Simulation summary

Within r²SCAN, Hf4NiAl (space group I422) is found to have a ΔEf of -0.3 eV per atom. PbHgSTe (space group Cm) was studied in GGA-PBEsol, where its ΔEf equals -0.2 eV per atom. CsPtH2 (space group Cmcm) was studied in r²SCAN, where its ΔEf equals -0.4 eV per atom. Within DFT-LDA, Sn3Pb3Si2 (space group P3m1) is found to have a ΔEf of 0.2 eV per atom. Within r²SCAN, VSi2C3 (space group P3m1) is found to have a ΔEf of -0.1 eV per atom. Within HSE, MgV4AlC2 (space group P-6m2) is found to have a ΔEf of -0.5 eV per atom. Within GGA-PBEsol, Ba2In3Sn (space group Cm) is found to have a ΔEf of -0.6 eV per atom. Al2TeS (space group C2/m) was studied in rev-vdW-DF2, where its ΔEf equals -0.7 eV per atom. LaFBrI (space group R3m) was studied in RPA@r2SCAN, where its ΔEf equals -2.9 eV per atom. Within SCAN+rVV10, NiRh2 (space group Immm) is found to have a ΔEf of 0.1 eV per atom. Al2GeS (space group I-42d) was studied in HSE, where its ΔEf equals -0.5 eV per atom. LaScIn2O6 (space group R-3) was studied in r²SCAN, where its ΔEf equals -2.7 eV per atom. ScTiAuGa (space group P4mm) was studied in r²SCAN, where its ΔEf equals -0.6 eV per atom. GaGe5 (space group P-3m1) was studied in GGA-PBEsol, where its ΔEf equals 0.2 eV per atom. LiVN2 (space group I-42d) was studied in RPA@r2SCAN, where its ΔEf equals -0.7 eV per atom. BeMgZn2S4 (space group P-42m) was studied in PET-OMat-S+D3(BJ) (machine-learned potential), where its ΔEf equals -1.1 eV per atom. SrAuCuGe2 (space group I-4m2) was studied in optB88-vdW, where its ΔEf equals -0.5 eV per atom. Cu2HgPbS4 (space group I-42m) was studied in r2SCAN+SOC (remark: doubtful: it includes the strain energy of another functional's geometry), where its ΔEf equals -0.3 eV per atom. Cs2RbWF6 (space group Fm-3m) was studied in GGA-PBEsol, where its ΔEf equals -2.4 eV per atom. CeAu2Cd (space group Fm-3m) was studied in r²SCAN, where its ΔEf equals -0.6 eV per atom. Within DFT-LDA, HfZr3N4 (space group Pmmm) is found to have a ΔEf of -2.2 eV per atom. Within PET-OMat-S (machine-learned potential), Ni2CuSn (space group P6_3/mmc) is found to have a ΔEf of 0.0 eV per atom. Within SOGGA, Sr2TiGeO6 (space group Fm-3m) is found to have a ΔEf of -2.8 eV per atom. Within r2SCAN+SOC, ZrMoN2 (space group P-6) is found to have a ΔEf of -1.2 eV per atom. GeSbSe3 (space group R3m) was studied in DFT-LDA, where its ΔEf equals -0.2 eV per atom. HfZrAu2 (space group P4mm) was studied in WC, where its ΔEf equals -0.6 eV per atom. Co2MnNiB2 (space group Fmm2) was studied in AM05 (remark: doubtful: it includes the strain energy of another functional's geometry), where its ΔEf equals -0.4 eV per atom. Within AM05, SrIrRhB2 (space group I-4m2) (remark: doubtful: it includes the strain energy of another functional's geometry) is found to have a ΔEf of -0.5 eV per atom. Sc2Ti2BiSb (space group I4mm) was studied in PET-OMat-S (machine-learned potential), where its ΔEf equals -0.5 eV per atom. Within HSE, Mg3NbIr4 (space group P4/mmm) (remark: doubtful: it includes the strain energy of another functional's geometry) is found to have a ΔEf of -0.6 eV per atom. Be2Hg2STe3 (space group Pmm2) was studied in GGA-PBEsol, where its ΔEf equals -0.2 eV per atom. Within SCAN, Li2YBiTe4 (space group P2/m) (remark: doubtful: it includes the strain energy of another functional's geometry) is found to have a ΔEf of -1.0 eV per atom.